{"compound": "Sr4Mg3", "space_group": "I4/mmm", "system": "(110) slab, 8.6 Å film", "method": "r2SCAN+D3(BJ)-ATM+SOC", "remark": "doubtful: it includes the strain energy of another functional's geometry", "surface energy γ [J/m²]": 0.48}
{"compound": "RhPt4Al5", "space_group": "P4/m", "system": "(101) surface, 5.6 Å film", "method": "DFT (r2SCAN)", "average nearest-neighbor distance [Å]": 2.453, "film thickness measured between the outermost atomic centers [Å]": 4.771, "shortest interatomic contact [Å]": 2.429}
{"compound": "BaSrPt2Te2", "space_group": "Imm2", "method": "SOGGA", "Debye temperature ΘD from the average sound velocity [K]": 200.6}
{"compound": "AlP", "space_group": "P42/mnm", "system": "(001) slab, 3.9 Å film", "method": "WC", "conduction band minimum below the vacuum level [eV]": 3.65}
{"compound": "ε-MoO3", "system": "substitutional In on the Mo site, 1 in 8", "method": "rVV10", "substitutional energy [eV]": 7.67}
{"compound": "In3Al2P2As3", "space_group": "Imm2", "system": "(100) slab, 4.1 Å film", "method": "DFT (r2SCAN)", "conduction band minimum below the vacuum level [eV]": 3.51}
{"compound": "Ga2Al5P4As3", "space_group": "R3m", "system": "substitutional N on the P site (site 3 of 4), 1 in 16", "method": "hybrid DFT (HSE06)", "substitutional energy [eV]": 0.67}
{"compound": "IrRh5Al8", "space_group": "P2/m", "method": "DFT-PBEsol", "volume [Å³/atom]": 14.7}
{"compound": "wurtz-stannite Ag2HgGeS4", "space_group": "Pmn21", "method": "HSE12s", "calculated bandgap energy [eV]": 1.51}
{"compound": "PtPdSe4", "space_group": "C2/m", "method": "r2SCAN+SOC", "mean density of states in a window of roughly ±0.2 eV centred on EF [states/eV per atom]": 0.301}
{"compound": "NdNi2Ge2", "space_group": "I4/mmm", "system": "(100) slab, 8.1 Å film", "method": "PET-OMat-S (machine-learned potential)", "surface energy γ [J/m²]": 1.28}
{"compound": "CuPN2", "space_group": "I-42d", "system": "Rh substituting for P, 25% Rh", "method": "hybrid DFT (HSE06)", "a-axis lattice constant [Å]": 4.511, "c lattice constant [Å]": 7.982, "average distance from the dopant site to its 4 nearest neighbors [Å]": 1.922, "relative variation of the volume per atom [%]": 5.656}